crystal, system, theory, remark, result
(111)B-oriented InAs with a clean 2×2 surface, "reaction InCl(g) → InCl* (adsorption of a growth species), 1.92 nm² cell", RPBE//r2SCAN+rVV10, not checked against measurements, adsorption energy (negative if bound) 0.07 eV
atomic S on the Mo/Si-terminated tetragonal MoSi2(110) surface, "1.9 S atoms/nm², most stable site", RPBE on rescaled rev-vdW-DF2 geometries, the same calculation in rev-vdW-DF2 missed its lab check on pure metals, "adsorption energy (S taken from gaseous H2S minus H2, negative if exothermic) -1.62 eV"
sulfur atom adsorbed on the Si termination of Mo3Si(110), "1.5 S atoms/nm², most stable site", RPBE on rescaled rev-vdW-DF2 geometries, the same calculation in rev-vdW-DF2 missed its lab check on pure metals, "adsorption energy (S taken from gaseous H2S minus H2, negative if exothermic) -1.38 eV"
atomic P on the Al-terminated Al3Ti(110) surface, "1.4 P atoms/nm², most stable site", BEEF-vdW on rescaled rev-vdW-DF2 geometries, the same calculation in rev-vdW-DF2 missed its lab check on pure metals, "adsorption energy (P taken from gaseous PH3 minus 3/2 H2, negative if exothermic) -0.95 eV"
clean GaAs(111)B-2×2, "reaction P2(g) → P2* (adsorption of a growth species), 1.66 nm² cell", RPBE//r2SCAN+rVV10, not checked against measurements; a bond of the slab itself opens, adsorption energy (negative if bound) -0.09 eV
"one H2S molecule on suspended monolayer h-BN containing an 16-atom pore of four rings fused as in pyrene, edged by 10 atoms each terminated with one H", "the relaxed defect's two sides differ, and one is called the upper", RPBE-D3(0) on r2SCAN+rVV10 geometries, r2SCAN+rVV10 missed its lab check on the few such cases measured, "adsorption energy (in its physisorption well on the upper side, negative if bound) -0.340 eV"
atomic O on the Sc-terminated ScSi(010) surface, "axes c < a < b, 1.7 O atoms/nm², most stable site", RPBE on rescaled rev-vdW-DF2 geometries, the same calculation in rev-vdW-DF2 missed its lab check on pure metals, "adsorption energy (O taken from gaseous H2O minus H2, negative if exothermic) -1.21 eV"
system of one Ne atom and a single unsupported 1H-MoTe2 sheet without defects, -, RPBE-D3(0) on r2SCAN+rVV10 geometries, r2SCAN+rVV10 missed its lab check on the few such cases measured, "adsorption energy (in its physisorption well, negative if bound) -0.046 eV; energy relative to the free gas (in its well within the opening) 5.41 eV"